| compound | system | method | average germanium–selenium bond length [Å] | average germanium–sulfur bond length [Å] | average germanium–nitrogen bond length [Å] | shortest intermolecular d(Se···H) [Å] | smallest intermolecular H–H separation [Å] | shortest intermolecular d(C···H) [Å] |
|---|---|---|---|---|---|---|---|---|
| solid C12H28GeN2S2Se (SMILES CN(C)CC(C)(C)[S][Ge]1([Se-])[S]C(C)(C)C[N+]1(C)C) | molecular crystal in the P21/c structure, primitive cell of 4 formula units | rev-vdW-DF2 | 2.287 | 2.277 | 2.231 | 2.76 | 2.21 | 2.82 |